Simulation summary

| formula | space group | functional | remark | result |
|---|---|---|---|---|
| AgAl27Sn14Te14 | P1 | HSEsol | - | calculated energy gap including spin-orbit interaction 0.60 eV; ρ_calc 4.31 g/cm^3; energy above the lowest-energy combination of other phases 90 meV per atom |
| InClF2 | P3_221 | G0W0@r²SCAN | - | bandgap calculated with G0W0 5.61 eV |
| ScWN3 | R3c | an optimally tuned hybrid (PBE-based) | - | optimally tuned short-range exact-exchange fraction 12.9 %; spread of the Wannier function used for tuning 1.98 Å² |
| Ni2TiGe | P6_3/mmc | r2SCAN | - | bulk elastic modulus 186 GPa |
| RaLa2SnOS | P4/nmm | r²SCAN+rVV10 | - | G 28 GPa; Young's modulus (Y) 73 GPa |
| VSi2O6 | P-1 | r²SCAN+U | - | volume 11 Å³/atom |
| Cu3Al2(001) slab | Cmcm | r2SCAN | - | surface formation energy 1.2 J m⁻² |
| beta-CaB4O7 | - | G0W0 with the Bethe-Salpeter equation (from r²SCAN) | estimated for the indirect exciton, with the direct one at 9.74 eV | calculated Eg^opt (G0W0+BSE) 9.36 eV |